At the GW (G0W0@HSE06) level, ordered Cd0.375Zn0.625O (P3m1, no. 156) shows a calculated Eg^dir of 1.489 eV. According to PBEsol+SOC, Co2LaMn2P4Y (C222, no. 21) has an electronic density of states near the Fermi level (within about 0.2 eV) of 0.461 states/eV per atom. At the PBEsol level, Al2La6O (Fm-3m, no. 225) (uniaxially strained by +1.5% along [110]) shows an electronic density of states near the Fermi level (within about 0.2 eV) of 1.056 states/eV per atom, an energy relative to the unstrained structure of 1.211 meV atom⁻¹ and a stress along the uniaxial loading direction (positive for tension) of 0.941 GPa. At the r²SCAN+SOC level, Al2As3In4Sb3 (P3m1, no. 156) shows a volume per atom of 29.8 Å³ per atom. At the N12 level, GeN2SiTa4 (P-6m2, no. 187) shows a volume per atom of 13.4 Å³ per atom. At the HSE06 level, Ir3Al5 (P2/m) shows a θD^el of 324.6 K. According to HSE06, CaMnS2O8 (C2/m) (on the lattice of CaCoS2O8) has a mean distance to the closest neighbouring atom of 1.592 Å and an average distance from the Mn site to its 6 nearest neighbors of 2.167 Å. At the HSE06 level, Al3As2InN2 (P3m1, no. 156) ((11-20)-plane biaxial strain: +1%) shows an electronic density of states near the Fermi level (within about 0.2 eV) of 0.051 states/eV per atom.